- orthorhombic LaScO3: r²SCAN shear modulus 86 GPa, elastic modulus 221 GPa
- PbSnTeSe (R3m): HSE06+D3 computed Eg^dir 0.34 eV, density ρ 7.61 g cm⁻³, energy relative to competing phases 29 meV per atom
- MgGa2SiN4 (Pmn21): HSE06 E_f -0.90 eV/atom
- V3B2 (P4/mbm): r²SCAN ρph(300 K) along the best-conducting direction (r2SCAN, SOC-corrected where applicable) 6.96 μΩ·cm